Calculated properties

Within DFT (r2SCAN), the (312) surface of Hf2Ga (I4/mcm) is found to have a surface energy γ of 2.0 J m⁻².
the monoclinic Cr1 F5 Zn1(1 1 0) surface (C2/c) was studied in r²SCAN+U, where its surface energy γ equals 0.9 J m⁻².
Within DFT (r2SCAN), the kesterite-type Cu2ZnSnS4(1 1 0) surface is found to have a surface energy γ of 0.9 J m⁻².
Within DFT (r2SCAN), the (110) surface of Mg3SnO (Pm-3m) is found to have a surface energy γ of 0.8 J m⁻².
the triclinic Ca2 O7 V2(1 0 0) surface (P-1) was studied in DFT (r2SCAN), where its surface energy γ equals 0.5 J m⁻².
the tetragonal Mg5 Sr1 Y4(0 0 1) surface (P4/mmm) was studied in DFT (r2SCAN), where its surface energy γ equals 0.7 J m⁻².
Within DFT (r2SCAN), the monoclinic In7 Mg2(3 1 0) surface (C2/m) is found to have a surface energy γ of 0.4 J m⁻².
Within r²SCAN+rVV10, the orthorhombic Au4 Y3 Zn2(1 2 2) surface (Amm2) is found to have a surface energy γ of 1.4 J m⁻².
Within r²SCAN+D4, the rhombohedral Al1 S1(11-20) surface (R3m) is found to have a surface energy γ of 1.0 J m⁻².
the monoclinic Be1 Ho6 S5(1 3 1) surface (C2/m) was studied in DFT (r2SCAN), where its surface energy γ equals 0.8 J m⁻².
Within DFT (r2SCAN), the orthorhombic Ba1 O5 Sn2(1 0 0) surface (Pbam) is found to have a surface energy γ of 0.9 J m⁻².
Within DFT (r2SCAN), the tetragonal Pt2 Y1 Zn4(3 0 1) surface (P4_2/mnm) is found to have a surface energy γ of 1.3 J m⁻².
Within r²SCAN+U, the orthorhombic Be1 Ga2 O4(1 0 0) surface (Pnma) is found to have a surface energy γ of 1.6 J m⁻².
the tetragonal As1 Ca2 O12 W2 Y1(0 0 1) surface (I4_1/a) was studied in r²SCAN+rVV10, where its surface energy γ equals 0.7 J m⁻².
the rhombohedral As1 Ba2 Cl1(0001) surface (R-3m) was studied in DFT (r2SCAN) (remark: may be polar), where its surface energy γ equals 0.6 J m⁻².
Within DFT (r2SCAN), the pyrochlore Y2Ge2O7(2 1 1) surface is found to have a surface energy γ of 1.8 J m⁻².
the monoclinic Ag1 Hf1 Rb1 Se3(2 1 0) surface (P2_1/m) was studied in r²SCAN+rVV10, where its surface energy γ equals 0.5 J m⁻².
Within r²SCAN+rVV10, the (041) surface of HfGeTe4 (Cmc21) is found to have a surface energy γ of 0.3 J m⁻².
Within r²SCAN+rVV10, the monoclinic S3 Sb1 Te1(1 1 3) surface (P2_1/m) is found to have a surface energy γ of 0.1 J m⁻².
Within DFT (r2SCAN), the tetragonal Ac1 Rh2 Sn2(1 0 4) surface (P4/nmm) is found to have a surface energy γ of 1.2 J m⁻².
The (010) surface of SnW2O8 (P2/c) was studied in DFT (r2SCAN), where its surface energy γ equals 0.4 J m⁻².
The (11-21) surface of LiRu6P4 (P-6m2) was studied in DFT (r2SCAN), where its surface energy γ equals 2.0 J m⁻².
Within DFT (r2SCAN), the trigonal C1 Ta2(0001) surface (P-31m) is found to have a surface energy γ of 3.7 J m⁻².
The (130) surface of CsHoCdTe3 (Cmcm) was studied in r²SCAN+rVV10, where its surface energy γ equals 0.4 J m⁻².